[DFT (r2SCAN)] LiZr2Mo in P4/mmm: near-Fermi-level density of states (DOS, window half-width ≈ 0.2 eV) = 1.046 states/eV per atom, mean Fermi velocity ⟨v_F⟩ = 2.996 10⁵ m/s
[DFT-PBEsol] orthorhombic Al5Cu2NiCoRu in Amm2, uniaxial strain ε = -2.4% along [001]: near-Fermi-level density of states (DOS, window half-width ≈ 0.2 eV) = 0.300 states/eV per atom, maximum atom-resolved spin moment = 0.000 Bohr magnetons, E_strain = 4.974 meV/atom, uniaxial stress (tension positive) = -5.395 GPa